{"formula": "YO2", "sg": "C2/m", "xc": "r2SCAN", "minimum pair distance r_min around Y sites [Å]": 2.245}